{"formula": "BaEuCN2Br2", "sg": "Cm", "xc": "DFT-r2SCAN", "electron mass (along b) [m_e]": 0.40, "electron mass (at 18° from the normal to the ab plane) [m_e]": 0.46, "electron mass (at 18° from a) [m_e]": 0.75}
{"formula": "C7H12O4", "sg": "P-1", "xc": "r2SCAN+rVV10", "electron mass (at 13° from [110]) [m_e]": 8.8, "electron mass (at 15° from [1−10]) [m_e]": 10, "electron mass (at 9° from the normal to the ab plane) [m_e]": 49}